Si2ON2 [Cmc21], Cr on Si's site | DD-RSH-CAM | closest chromium–oxygen distance, charge state +2: 1.69 angstrom | distance of the Cr atom from the lattice site, charge +2: 0.13 angstrom | closest chromium–oxygen distance, charge state +1: 1.70 angstrom | distance of the Cr atom from the lattice site, charge +1: 0.11 angstrom | closest chromium–oxygen distance, charge state 0: 1.71 angstrom | distance of the Cr atom from the lattice site, charge 0: 0.09 angstrom
cubic GaAs [F-43m], As PKA, bonded to 4 Ga, 144-atom cell at 0 K, kicked along [0.17 -1 0.01], 48° from pointing at a bonded neighbour, on a line that passes 1.6 Å from the Ga atom 4.4 Å ahead | r²SCAN molecular dynamics | greatest distance of the primary recoil atom from its original site for an initial kinetic energy of 6.91 eV: 1.58 angstrom | greatest distance of the primary recoil atom from its original site for an initial kinetic energy of 9.95 eV: 2.45 angstrom | greatest distance of the primary recoil atom from its original site for an initial kinetic energy of 11.9 eV: 2.95 angstrom | greatest distance of the primary recoil atom from its original site for an initial kinetic energy of 14.3 eV: 3.63 angstrom | greatest distance of the primary recoil atom from its original site for an initial kinetic energy of 15.7 eV: 5.41 angstrom | greatest distance of the primary recoil atom from its original site for an initial kinetic energy of 17.2 eV: 5.52 angstrom
wurtzite-type Al0.75Sc0.25N with yttrium substituted on 8.33% of the cation sites, (0001) film at 0% biaxial strain, one quasi-random Al32Sc12Y4N48 cell | r²SCAN+rVV10 | effective coordination number of Al: 4.0 | mean bond length at Al sites: 1.910 angstrom | effective coordination number of Y: 4.1 | mean bond length at Y sites: 2.205 angstrom | effective coordination number of Sc: 4.0 | mean bond length at Sc sites: 2.086 angstrom
wurtzite-type ZnO with magnesium substituted on 16.7% of the cation sites, (0001) film at 0% biaxial strain, one quasi-random Zn40Mg8O48 cell, single domain | r²SCAN+rVV10 | e33 (clamped-ion): -0.59 C m⁻² | internal-relaxation part of the piezoelectric stress coefficient e33: 1.96 C m⁻² | clamped-ion elastic constant C33: 304 GPa